Calculated properties

Q: What does r2SCAN+U give for orthorhombic Ba2FeO4 (Cmce)?
A: The theoretical density is 6.18 g/cm3.

Q: What does DFT (r2SCAN) give for rhombohedral La4Ti3O12 (R-3)?
A: The theoretical density is 6.32 g/cm3, the energy relative to the most stable decomposition products is 9 meV/atom and the E_coh per atom is 7.01 eV atom⁻¹.

Task: estimate the DFT (r2SCAN) result for monoclinic Ca2Fe2Si2N (C2/m).
Answer: theoretical density 3.87 g/cm3, energy relative to the most stable decomposition products 105 meV/atom, E_coh per atom 4.53 eV atom⁻¹ and Fermi-level density of states 0.36 per eV per atom

Measurements on GaTeBr (phase not stated) find a density of 4.83 g/cm³.
Task: estimate the DFT-PBE result for monoclinic GaTeBr (P21/c).
Answer: theoretical density 4.15 g/cm3 and E_coh per atom 2.73 eV atom⁻¹